DFT results

B3InN4 in #215 by DFT-LDA => lowest zone-centre optic mode frequency (negative when imaginary) 277.4 1/cm, relative permittivity εr (electronic contribution, averaged over directions) 5.549, orientationally averaged refractive index in the long-wavelength limit 2.356, refractive index difference ne − no 0.000